DFT results

low-density a-InGaZnO4 model with ρ = 4.75 g·cm⁻³, Ga atom (neighbours O at 1.77, 1.82, 1.85 and 1.88 Å; nearest metal In at 3.03 Å), defect-free, quenched sample 7
functional: DFT-r2SCAN
remark: not checked against measurements; a learned potential made the glass
initial-state Ga 1s core-level binding energy shift relative to the Ga average in the defect-free film: -0.70 eV